Computed values

Ga2Cu4Sc3 (space group #12) / r2SCAN meta-GGA / L*: 77 / a* coordinate in CIELAB color space: 5 / CIELAB b*: 13 / CIELAB chroma C*: 14